Simulation summary

According to r²SCAN-L, B1 ZrN (under biaxial strain of -2.4% in the (111) plane) (remark: doubtful) has an E(ε) − E(0) of 19.17 meV atom⁻¹.

At the SevenNet-l3i5 (machine-learned potential) level, tetragonal Ti₂SiC in P4/mmm, No. 123 (uniaxial [100] strain of +0.5%) shows an E(ε) − E(0) of 0.140 meV atom⁻¹ and a σ_uniaxial (tensile > 0) of 0.646 GPa.

According to rev-vdW-DF2, BSe in R-3m (+2% biaxial strain in the (0001) plane, other dimensions held) has an E(ε) − E(0) of 10.44 meV atom⁻¹ and a mean biaxial stress (tension positive) of 4.946 GPa.

At the non-SCC DFTB (tight binding) level, quartz (SiO₂) in P3₂21, No. 154 (+1.5% [0001] uniaxial strain, lateral dimensions fixed) shows an E(ε) − E(0) of 0.586 meV atom⁻¹ and a σ_uniaxial (tensile > 0) of 1.017 GPa.

At the GFN1-xTB (tight binding) level, 1T-PtS2 in P-3m1 (-3% biaxial strain in the (10-10) plane) shows an E(ε) − E(0) of -69.88 meV atom⁻¹ and a mean biaxial stress (tension positive) of 1.985 GPa.

According to DFT (LDA), Sc2SiGeSe6 in R3 (-3% biaxial strain in the (0001) plane) has an E(ε) − E(0) of 16.40 meV atom⁻¹ and a mean biaxial stress (tension positive) of -3.906 GPa.

At the r²SCAN+rVV10 level, monoclinic Ba₂CdB₂O₆ in C2/m, No. 12 (+3% [010] uniaxial strain, lateral dimensions fixed) shows an E(ε) − E(0) of 7.935 meV atom⁻¹ and a σ_uniaxial (tensile > 0) of 6.106 GPa.

According to optPBE-vdW, monoclinic Ca₂In₃GaTe₈ in Pm, No. 6 (under biaxial strain of +3.6% in the (010) plane, other dimensions fixed) has an E(ε) − E(0) of 16.33 meV atom⁻¹ and a mean biaxial stress (tension positive) of 1.885 GPa.

According to optPBE-vdW, MgO (uniaxial [111] strain of +1.5%) has an E(ε) − E(0) of 2.099 meV atom⁻¹ and a σ_uniaxial (tensile > 0) of 4.993 GPa.

According to DFT-r2SCAN, orthorhombic Al₂ZrO₅ in Cmcm, No. 63 (under biaxial strain of +1% in the (001) plane) has an E(ε) − E(0) of 2.164 meV atom⁻¹ and a mean biaxial stress (tension positive) of 3.088 GPa.

At the PBEsol+D3 level, cubic Cs₂SrCdCl₆ in Fm3̄m, No. 225 (under biaxial strain of +0.8% in the (110) plane) shows an E(ε) − E(0) of 0.659 meV atom⁻¹ and a mean biaxial stress (tension positive) of 0.419 GPa.

According to DFT-HSE06, monoclinic In₄NSbPAs in Cm, No. 8 (+1.5% [010] uniaxial strain, lateral dimensions fixed) has an E(ε) − E(0) of 2.077 meV atom⁻¹ and a σ_uniaxial (tensile > 0) of 1.754 GPa.

At the DFT-HSE06 level, monoclinic MgAgAl₄ in C2/m, No. 12 (under biaxial strain of +1.6% in the (001) plane) (remark: doubtful) shows an E(ε) − E(0) of 2.802 meV atom⁻¹.

According to PET-OMat-S (machine-learned potential), cubic Ti₆IrBi in Pm3̄, No. 200 (under biaxial strain of +1.5% in the (001) plane) has an E(ε) − E(0) of 5.424 meV atom⁻¹ and a mean biaxial stress (tension positive) of 3.199 GPa.

At the r²SCAN+D3(BJ)-ATM level, shcherbinaite (V₂O₅) (under +1.5% shear between [010] and [100]) shows an E(ε) − E(0) of 0.404 meV atom⁻¹ and a τ of 0.691 GPa.

At the rVV10 level, CuAlCOCl4 in P-1 (+1% uniaxial strain along [100]) shows an E(ε) − E(0) of 0.126 meV atom⁻¹ and a σ_uniaxial (tensile > 0) of 0.159 GPa.